CaAl2Si2 (P63/mmc, hexagonal); r2SCAN+SOC; density of electronic states g(E) within roughly 0.4 eV on either side of the Fermi level: 0.146 states/eV per atom
AgAuAl (Fmm2); WC; density of electronic states g(E) within roughly 0.4 eV on either side of the Fermi level: 0.240 states/eV per atom
TiMo7 (P4/mmm, tetragonal), neutral V_Mo (site 4 of 4), 32-atom cell; GGA-PBEsol; density of electronic states g(E) within roughly 0.4 eV on either side of the Fermi level: 0.683 states/eV per atom
MnRu2As (P4/mmm, tetragonal), neutral V_Mn, 32-atom cell; GGA-PBEsol; density of electronic states g(E) within roughly 0.4 eV on either side of the Fermi level: 0.595 states/eV per atom; spin polarization near E_F: 48.96 %; cell spin magnetic moment: 22.94 μ_B; largest atomic spin magnetic moment: 3.227 μ_B
PtZn7 (Fm-3m, cubic); HSE12; density of electronic states g(E) within roughly 0.4 eV on either side of the Fermi level: 0.184 states/eV per atom
LaPt2Ag3 (P6/mmm); rev-vdW-DF2; density of electronic states g(E) within roughly 0.4 eV on either side of the Fermi level: 0.348 states/eV per atom
Au3Ag5In4 (P3m1, trigonal), neutral V_Ag (next to 12 Ag), 48-atom cell; HSE; density of electronic states g(E) within roughly 0.4 eV on either side of the Fermi level: 0.258 states/eV per atom
TiMoAuAl (Pmmm); GGA-PBEsol; density of electronic states g(E) within roughly 0.4 eV on either side of the Fermi level: 0.647 states/eV per atom
InGa2BAs4 (R3m), Hg substituting for In, 1 in 4; MS0; density of electronic states g(E) within roughly 0.4 eV on either side of the Fermi level: 0.082 states/eV per atom
Ca2ZnSn (P4/mmm, tetragonal), neutral Ca_i, 32-atom cell; HSE; density of electronic states g(E) within roughly 0.4 eV on either side of the Fermi level: 0.380 states/eV per atom
TiFe7 (Im-3m), neutral Fe vacancy (next to 8 Fe), 32-atom cell; r²SCAN (remark: doubtful); density of electronic states g(E) within roughly 0.4 eV on either side of the Fermi level: 0.678 states/eV per atom; spin polarization near E_F: -49.11 %; cell spin magnetic moment: 61.16 μ_B; largest atomic spin magnetic moment: 2.776 μ_B
MoPt4Ni3 (C2/m, monoclinic), Au_Ni (next to 4 Mo and 8 Pt), 1 in 12; r²SCAN; density of electronic states g(E) within roughly 0.4 eV on either side of the Fermi level: 1.000 states/eV per atom; spin polarization near E_F: -26.39 %; largest atomic spin magnetic moment: 1.076 μ_B
SrCuBi (R3m, rhombohedral); DFT-LDA; density of electronic states g(E) within roughly 0.4 eV on either side of the Fermi level: 0.212 states/eV per atom
Zr2MnPt9 (P4/mmm, tetragonal); r²SCAN; density of electronic states g(E) within roughly 0.4 eV on either side of the Fermi level: 0.506 states/eV per atom; spin polarization near E_F: 11.27 %; largest atomic spin magnetic moment: 4.297 μ_B
TiCrC (P-62m, hexagonal), B_C (9-fold site), 1 in 9; GGA-PBEsol (remark: doubtful: the average over energy may be far from the value at the Fermi level itself, and can even change the other way); density of electronic states g(E) within roughly 0.4 eV on either side of the Fermi level: 0.664 states/eV per atom
CaRu6P4 (P-6m2, hexagonal), neutral V_P (6-fold site), 33-atom cell; r²SCAN; density of electronic states g(E) within roughly 0.4 eV on either side of the Fermi level: 0.662 states/eV per atom
BaOsFeO6 (P312, trigonal); GGA-PBEsol (remark: doubtful); density of electronic states g(E) within roughly 0.4 eV on either side of the Fermi level: 0.488 states/eV per atom; largest atomic spin magnetic moment: 1.261 μ_B
ordered Sn0.75Ge0.25C (Cm, monoclinic); GGA-PBEsol (remark: doubtful: it relaxed to a cell whose proportions differ from the given one's by over 8%); density of electronic states g(E) within roughly 0.4 eV on either side of the Fermi level: 0.053 states/eV per atom; excess enthalpy over a mechanical mixture of Cmmm GeC and Cmmm SnC: 20.88 meV per atom
IrPd3Ni4Si8 (Cm), neutral Pd interstitial, 32-atom cell; optPBE-vdW; density of electronic states g(E) within roughly 0.4 eV on either side of the Fermi level: 0.291 states/eV per atom
Sc4As3Se (Pm-3m, cubic), neutral O_i, 32-atom cell; BEEF-vdW; density of electronic states g(E) within roughly 0.4 eV on either side of the Fermi level: 0.223 states/eV per atom
RuPt2CuAl8 (P422, tetragonal), Co_Pt (next to 8 Al and 2 Cu), 1 in 8; GAM (remark: doubtful: the cells may differ in a second way, such as a distortion that only some of them made, so their differences needn't come from the stated change); density of electronic states g(E) within roughly 0.4 eV on either side of the Fermi level: 0.402 states/eV per atom
BaCuSn (P4/nmm, tetragonal); r²SCAN; density of electronic states g(E) within roughly 0.4 eV on either side of the Fermi level: 0.589 states/eV per atom
TiRh8 (I4/mmm, tetragonal); MS-PBEl; density of electronic states g(E) within roughly 0.4 eV on either side of the Fermi level: 1.178 states/eV per atom
SrMg2In9 (P4/mmm, tetragonal), Li_Mg, 1 in 8; r²SCAN; density of electronic states g(E) within roughly 0.4 eV on either side of the Fermi level: 0.395 states/eV per atom
MgRu2Ge2 (I4/mmm, tetragonal), Mn_Mg, 1 in 5; HSE; density of electronic states g(E) within roughly 0.4 eV on either side of the Fermi level: 0.196 states/eV per atom; spin polarization near E_F: -5.78 %; cell spin magnetic moment: 4.902 μ_B; largest atomic spin magnetic moment: 4.752 μ_B
L21 Co2MnGa; SOGGA; density of electronic states g(E) within roughly 0.4 eV on either side of the Fermi level: 0.754 states/eV per atom; spin polarization near E_F: 53.40 %; largest atomic spin magnetic moment: 2.702 μ_B; vs experiment: ordered moment = 3 μB (L21, for Mn)
Y6GaAs2Se3 (C2/m, monoclinic), neutral C_i, 36-atom cell; r²SCAN; density of electronic states g(E) within roughly 0.4 eV on either side of the Fermi level: 0.251 states/eV per atom
Ba4MgAg2 (P63/mmc); r²SCAN; density of electronic states g(E) within roughly 0.4 eV on either side of the Fermi level: 0.912 states/eV per atom
ZrCoZn (P-62m); GGA-PBEsol; density of electronic states g(E) within roughly 0.4 eV on either side of the Fermi level: 0.852 states/eV per atom; arithmetic mean of the Voigt and Reuss shear moduli: 39.90 GPa; Young's modulus (Voigt–Reuss–Hill average): 110.1 GPa; elastic stiffness coefficient c11: 195.0 GPa; elastic stiffness coefficient c12: 131.2 GPa; elastic stiffness coefficient c13: 140.0 GPa
Pt5PdCu6 (P2/m, monoclinic), Al_Pt (next to 8 Cu and 4 Pt), 1 in 10; HSE; density of electronic states g(E) within roughly 0.4 eV on either side of the Fermi level: 0.372 states/eV per atom
MgSc2Sn (P4/mmm, tetragonal), neutral Sc_Sn, 32-atom cell; HSE; density of electronic states g(E) within roughly 0.4 eV on either side of the Fermi level: 0.757 states/eV per atom
Zr5InPb3 (P63/mcm), Mo substituting for Zr (7-fold site), 1 in 20; TM; density of electronic states g(E) within roughly 0.4 eV on either side of the Fermi level: 0.656 states/eV per atom